Simulation summary

Within DFT (r2SCAN), an O atom (neighbours Ga at 1.83 Å (which has 4 O), Ga at 1.92 Å (4 O), Zn at 1.98 Å (4 O); 2.48 Å from the defect) at an O vacancy holding one H (charge +1; as H on metal; the missing O was bonded to 3 Ga; nearest metals Ga at 1.8 Å, Ga at 2.3 Å, Ga at 3.1 Å, Zn at 3.1 Å and Ga at 3.5 Å) in a-GaZnO (Ga:Zn = 5:1) (remark: such values missed their lab check; a learned potential made the glass) is found to have a ¹⁷O quadrupolar coupling constant C_Q of 6.14 MHz and a ηQ of 0.54.

The Si_Ga–Cd_Ga complex in hexagonal GaN (charge +1, spin 1/2, about C1 symmetry, nucleus: Ga with 4 N at 1.93 to 1.97 Å, 5.16 Å from the atom with the most spin) was studied in hybrid DFT (HSE06) (remark: the isotropic part lacks core polarization), where its principal value of A(⁶⁹Ga) closest to zero equals -13.1 MHz, its intermediate-magnitude principal value of the ⁶⁹Ga hyperfine tensor equals -20.5 MHz and its ⁶⁹Ga A-tensor eigenvalue of largest magnitude equals -20.7 MHz.

A C atom (in C3H9OSi; bonded to 3 H and Si; one of 3 alike) of reacted SiMe3(OH) (split into C3H9OSi (on Zr) and H (on O)) on bare monoclinic ZrO2(-111) (coverage 0.75 per nm²) was studied in r2SCAN ΔSCF on r2SCAN+rVV10 geometries (remark: not checked against measurements; other products may be lower), where its core-level C 1s binding-energy shift (relative to C bonded to 3 H and Si in gaseous SiMe3(OH)) equals -0.69 eV, its initial-state part of the C 1s shift (relative to C bonded to 3 H and Si in gaseous SiMe3(OH)) equals 0.25 eV and its final-state (screening) part of the C 1s shift (relative to C bonded to 3 H and Si in gaseous SiMe3(OH)) equals -0.94 eV.

A Mo atom (bonded to 3 O at 2.18 to 2.40 Å and 7 Mo at 2.63 to 3.29 Å; 3.1 Å from the defect's centre; in the electrode's outer plane) at La on Mo's site (0.6 Å outside the electrode's outer plane) in a stack of amorphous Al2O3 between Mo(110) electrodes with 6.2 more O per nm² was studied in DFT (r2SCAN) (remark: one small model of the interface; the stack has a lower, rebuilt form), where its q_Bader(Mo) in the ground state equals 0.51 e.